Crystal & System & Method & Remark & Result \\
\hline
gas-phase reaction PFBr$_{2}$⁻ → PFBr + Br⁻ & - & ωB97M-V//ωB97X-D3(BJ) & not checked against measurements & energy change on dissociation at 0 K 0.94 eV \\
bare (111) face of copper & reaction HfCl4 → HfCl3* + Cl* at a full inhibitor layer of butyl(dimethylamino)dimethylsilane (bound by SiMe2(nBu)(NMe2) → SiC8H20N* + ½ H2; 1.3 per nm²), less one molecule per cell,, A = 1.48 nm², P = 10 Pa & transition-state theory on optB88-vdW//r²SCAN+rVV10 & not checked against measurements; the product can fall back, so it assumes a further step that takes 1 s; with estimated vibrations & log10 of the site-normalized net reaction rate in s⁻¹ at 150 °C, with competing channels neglected -0.4; log10 of the site-normalized net reaction rate in s⁻¹ at 250 °C, with competing channels neglected -2.1; log10 of the site-normalized net reaction rate in s⁻¹ at 350 °C, with competing channels neglected -3.7 \\
extra Sn atom in amorphous sp²-bonded BN & total charge +1, E$_{F}$ halfway between the band edges, sample mean over cells with the metal at each cell's lowest-energy site & PBEsol on r²SCAN geometries & not checked against measurements; the glass is a bond-switching model; the glass settled further in some cells; charge or spin leaves the guest in some cells; this method may prefer other sites & solution energy relative to bulk Sn 0.78 eV; solution energy referenced to the isolated Sn atom -2.78 eV \\
the reaction PH3* → PH2* + H* on Ir(111) & - & optB88-vdW//rev-vdW-DF2 & not checked against measurements & reaction energy for separately adsorbed reactants and products -0.67 eV \\
β-Si3N4(0001) with 6.0 Si-H and 6.0 NH per nm² & band of the N-H stretch of NH bonded to two Si (9 modes per cell), 1.5 nm² supercell & DFT (PBEsol) & - & mean length of the bonds involved in the stretch 1.022 Å \\
polar orthorhombic HfO$_{2}$ (space group Pca2₁) & (001) thin film, -2% epitaxial strain, lowest unconstrained path found for ferroelectric switching of 32 f.u. & DFT (r2SCAN) & not checked against measurements & polarization reversal barrier 34.0 meV per formula unit \\
loss of H⁺ from the neutral complex [TiF(OH)$_{3}$(H$_{2}$O)$_{2}$] to give [TiF(OH)$_{4}$(H$_{2}$O)]⁻ in water & - & ωB97M-V/SMD//B3LYP-D4 with 12 explicit outer waters & this method missed its lab check; the method's mean absolute error on like measurements is 1.6 log units & pK_a at 25 °C 5.5; standard-state reaction Gibbs free energy (25 °C) 31.3 kJ mol⁻¹ \\
the (110) surface of zinc blende (F-43m) AlN & with water at a chemical potential of -1.5 eV from a free molecule's energy at 0 K, lowest termination found & r²SCAN+rVV10 & not checked against measurements & water coverage 9.3 H2O per nm² \\